First-principles data

* F-substituted rutile SnO2(110) (initially bare, 2.3 O/nm² replaced, 2 F per O), reaction O(surface) + F2(g) → 2 F(surface) + 1/2 O2(g), lateral cell area of 1.29 nm²: HSE06//r2SCAN+rVV10 (remark: not checked against measurements; sensitive to the slab's thickness) mean ΔE_rxn from zero up to this coverage -5.07 eV
* tetragonal SrTiO3(001) with a TiO2 top layer, initially bare, after 5.0 HCl per nm² are adsorbed, reaction HCl(g) → HCl(surface, split or whole), lateral cell area of 1.21 nm²: r2SCAN+rVV10 (remark: not checked against measurements; a rebuilt layer, which a real surface needn't reach) mean ΔE_rxn from zero up to this coverage -1.75 eV, avg. reaction energy, initial coverage 2.5 nm⁻², final coverage as stated -1.66 eV
* TiSi2(C54)(001), rearranged from the bare surface, at 0.6 adsorbed S per nm², reaction S(g) → S(surface), lateral cell area of 1.57 nm²: RPBE//r2SCAN+rVV10 (remark: not checked against measurements; a rebuilt layer, which a real surface needn't reach) mean ΔE_rxn from zero up to this coverage -4.73 eV
* I adsorbed on clean Rh(111), coverage 5.4 nm⁻², reaction HI(g) → I(surface) + 1/2 H2(g), lateral cell area of 0.75 nm²: r2SCAN+rVV10 (remark: this method missed its lab check; r2SCAN+rVV10's magnetism here may be an artefact) mean ΔE_rxn from zero up to this coverage -2.40 eV
* originally adsorbate-free amorphous Al2O3 following oxygen-to-bromine exchange (0.9 O removed per nm², 2 Br added per O removed), reaction O(surface) + Br2(g) → 2 Br(surface) + 1/2 O2(g), lateral cell area of 1.11 nm²: RPBE//r2SCAN+rVV10 (remark: not checked against measurements; a rebuilt layer, which a real surface needn't reach; one patch of a glass that a learned potential made) mean ΔE_rxn from zero up to this coverage -0.20 eV
* Ge(111), with one Cl on each top Ge atom, after adsorbing 3.2 Cl per nm², reaction 1/2 Cl2(g) → Cl(surface), 1.25 nm² cell: rev-vdW-DF2//r2SCAN+rVV10 (remark: r2SCAN+rVV10 missed its lab check on metals; a rebuilt layer, which a real surface needn't reach) mean ΔE_rxn from zero up to this coverage -0.84 eV, avg. reaction energy, initial coverage 1.6 nm⁻², final coverage as stated -1.05 eV
* H adsorbed on clean GaAs(110), coverage 13.3 nm⁻², reaction 1/2 H2(g) → H(surface), lateral cell area of 1.35 nm²: rev-vdW-DF2//r2SCAN+rVV10 (remark: r2SCAN+rVV10 missed its lab check on metals; a rebuilt layer, which a real surface needn't reach) mean ΔE_rxn from zero up to this coverage 0.07 eV, avg. reaction energy, initial coverage 11.8 nm⁻², final coverage as stated 0.32 eV
* O adsorbed on clean Ta(110), coverage 26.1 nm⁻², reaction 1/2 O2(g) → O(surface), lateral cell area of 0.92 nm²: r2SCAN+rVV10 (remark: this method missed its lab check; a rebuilt layer, which a real surface needn't reach) mean ΔE_rxn from zero up to this coverage -4.62 eV, avg. reaction energy, initial coverage 19.6 nm⁻², final coverage as stated -3.81 eV
* 4H-SiC(11-20), clean before adsorbing 7.5 F nm⁻², reaction 1/2 F2(g) → F(surface), lateral cell area of 1.07 nm²: r2SCAN+rVV10 (remark: this method missed its lab check on metals) mean ΔE_rxn from zero up to this coverage -4.74 eV, avg. reaction energy, initial coverage 3.7 nm⁻², final coverage as stated -4.72 eV
* I adsorbed on clean Ru(10-10), coverage 8.7 nm⁻², reaction I(g) → I(surface), lateral cell area of 0.92 nm²: rev-vdW-DF2//r2SCAN+rVV10 (remark: r2SCAN+rVV10 missed its lab check; its electronic state is in doubt; r2SCAN+rVV10's magnetism here may be an artefact) mean ΔE_rxn from zero up to this coverage -3.05 eV
* H adsorbed on clean Au(100), coverage 3.0 nm⁻², reaction H(g) → H(surface), lateral cell area of 1.34 nm²: r2SCAN+rVV10 (remark: this method missed its lab check) mean ΔE_rxn from zero up to this coverage -2.35 eV
* Si(111), each top Si atom capped by one F, after adsorption of 6.9 F nm⁻², reaction 1/2 F2(g) → F(surface), lateral cell area of 1.15 nm²: HSE06//r2SCAN+rVV10 (remark: r2SCAN+rVV10 missed its lab check on metals; a rebuilt layer, which a real surface needn't reach) mean ΔE_rxn from zero up to this coverage -3.77 eV, avg. reaction energy, initial coverage 5.2 nm⁻², final coverage as stated -3.86 eV